DFT results

With hybrid DFT (HSE06), we obtain for substitutional Be in cubic diamond (C) (charge -1, spin 1/2, about C3v symmetry, nucleus: C with 3 C at 1.50 Å and 1 Be at 1.79 Å, with the most spin) an isotropic ¹³C hyperfine coupling a of 116 MHz, an axial ¹³C hyperfine coupling b (A∥ = a + 2b) of 51.9 MHz, a net spin on the atom (in its Voronoi cell) of 0.430 electrons, a net s spin on the atom (in its PAW sphere) of 0.025 electrons and a net p spin on the atom (in its PAW sphere) of 0.282 electrons.
Calculations on B on C's site next to S on C's site in 4H-SiC (P63mc) (4H polytype, charge 0, spin 1/2, on the hexagonal site of C and the quasi-cubic site of C, about C1 symmetry, nucleus: C with 4 Si at 1.84 to 1.89 Å, 1.84 Å from the atom with the most spin) with r2SCAN on HSE06 geometries (remark: probably depends on the cell's size; in a test radical the isotropic part was over 25% off the all-electron value) yield an isotropic ¹³C hyperfine coupling a of 41.0 MHz and an axial ¹³C hyperfine coupling b (A∥ = a + 2b) of 0.76 MHz.
Calculations on a complex of a substitutional C impurity at the B site and a substitutional C impurity at the N site in h-BN (at the measured lattice, charge +1, spin 1/2, about C2v symmetry, nucleus: C with 2 N at 1.36 Å and 1 C at 1.43 Å, part of the defect, 1.43 Å from the atom with the most spin) with hybrid DFT (HSE06) yield an isotropic ¹³C hyperfine coupling a of -24.6 MHz, an axial ¹³C hyperfine coupling b (A∥ = a + 2b) of -1.15 MHz, a net spin on the atom (in its Voronoi cell) of 0.023 electrons, a net s spin on the atom (in its PAW sphere) of -0.003 electrons and a net p spin on the atom (in its PAW sphere) of -0.005 electrons.
With r2SCAN on HSE06 geometries, we obtain for a complex of a substitutional C impurity at the O site and a substitutional C impurity at the O site in m-ZrO$_2$ (charge -1, spin 1/2, on the O site with 4 Zr at a mean 2.21 Å and the O site with 3 Zr at a mean 2.09 Å, about C1 symmetry, nucleus: C with 1 C at 1.44 Å and 3 Zr at 2.17 to 2.26 Å, part of the defect and with the most spin) (remark: this charge is never the stable one; in a test radical the isotropic part was over 25% off the all-electron value) an isotropic ¹³C hyperfine coupling a of 44.7 MHz and an axial ¹³C hyperfine coupling b (A∥ = a + 2b) of 29.8 MHz.
With hybrid DFT (HSE06), we obtain for a complex of a substitutional C impurity at the O site and a substitutional Ti impurity at the Hf site in HfZrO$_4$ (Pc) (polar orthorhombic phase, Hf and Zr in alternate (001) planes, charge -1, spin 1/2, on the O site with 2 Hf and 1 Zr at a mean 2.11 Å, about C1 symmetry, nucleus: C with 1 Ti at 1.90 Å, 1 Hf at 2.25 Å and 1 Zr at 2.27 Å, part of the defect and with the most spin) (remark: this charge is never the stable one) an isotropic ¹³C hyperfine coupling a of 36.3 MHz, an axial ¹³C hyperfine coupling b (A∥ = a + 2b) of 52.3 MHz, a net spin on the atom (in its Voronoi cell) of 0.677 electrons, a net s spin on the atom (in its PAW sphere) of 0.016 electrons and a net p spin on the atom (in its PAW sphere) of 0.315 electrons.
Calculations on a complex of a substitutional C impurity at the N site and a substitutional Sc impurity at the Al site in wurtzite AlN (charge 0, spin 1/2, about C3v symmetry, nucleus: C with 3 Al at 1.94 to 1.95 Å and 1 Sc at 2.12 Å, part of the defect and with the most spin) with r2SCAN on HSE06 geometries (remark: in a test radical the isotropic part was over 25% off the all-electron value) yield an isotropic ¹³C hyperfine coupling a of 87.4 MHz and an axial ¹³C hyperfine coupling b (A∥ = a + 2b) of 62.3 MHz.
Calculations on a complex of a substitutional C impurity at the Si site and a substitutional Mg impurity at the Si site in β-Si$_3$N$_4$ (P6$_3$/m) (charge -1, spin 1/2, about C1 symmetry, nucleus: C with 3 N at 1.31 to 1.42 Å, part of the defect, 2.65 Å from the atom with the most spin) with hybrid DFT (HSE06) yield an isotropic ¹³C hyperfine coupling a of 0.10 MHz, an axial ¹³C hyperfine coupling b (A∥ = a + 2b) of 0.65 MHz and a net spin on the atom (in its Voronoi cell) of -0.001 electrons.